First-principles data

At the r2SCAN level, NTa (P-6m2) (WC-type structure, in shear on (11-22) along [-1-123], other stresses relaxed) shows a ρv² of the slowest elastic wave under 24.5% shear strain of 53.8 GPa.